Simulation summary

DFT (r2SCAN) run on cubic barium indium tantalum oxide Ba2InTaO6 (Fm-3m) finished: volume = 14.3 Å³/atom
DFT (r2SCAN) run on monoclinic zinc aluminum sulfide Zn2Al2S5 (C2) finished: electronic permittivity by r2SCAN = 4.88
G0W0 with the Bethe-Salpeter equation (from r2SCAN) run on monoclinic Tm(SeO3)F (P21/c) (remark: 4f levels left out) finished: energy of the lowest direct exciton by G0W0 and the Bethe-Salpeter equation = 5.87 eV, computed binding energy of the exciton that the optical gap counts = 1.26 eV
vdW-DF3-opt2 run on InGeS (R-3m) finished: volume = 25.6 Å³/atom
r2SCAN+rVV10 run on monoclinic neodymium scandium bromide NdScBr3 (C2/m) (remark: 4f moments left out) finished: net magnetic moment = 0.00 μB/atom
hybrid DFT (HSE06) run on BaGa2Ge2O8 (P21/c) finished: formation energy = -2.12 eV/atom
a fit to the RPA's screening (on r2SCAN's bands) run on Mg6N3I2Br (P-3m1) finished: inverse range of the screening = 1.26 Å⁻¹
anisotropic Eliashberg theory in r2SCAN run on rhombohedral indium telluride In3Te2 (R-3m) finished: superconducting temperature by anisotropic Eliashberg theory in r2SCAN = 0.6 K